When the band of the Mo-N stretch of N bonded to two C and Mo (one mode per cell) at the reacting site after the step O-H* + Mo(NtBu)2(NMe2)2 → O-Mo(NtBu)2(NMe2)* + HNMe2 on OH-terminated α-cristobalite SiO2(101) with 4.9 single Si-OH groups per nm² (1.6 nm² cell) is calculated with r²SCAN+rVV10 (remark: not checked against measurements; the product may have lower forms), the IR band intensity per simulation cell (electric field along the surface normal) is 1.8 km/mol. We ran DFT-PBEsol on the band of the Si-Si stretch of SiH2 bonded to Cl and Si (mixed with the motion of the slab's own bonds; one mode per cell) at the reacting site after the step SiH2Cl2(g) → SiH2Cl* + Cl* (at two neighbouring top atoms (bare Si and bare Si)) on otherwise hydrogen-terminated Si(111) surface (1.2 nm² cell) (remark: not checked against measurements; the product may have lower forms; less sure, as it couples to atoms that were held) and found that its IR band intensity per simulation cell (electric field along the surface normal) is 0.4 km/mol.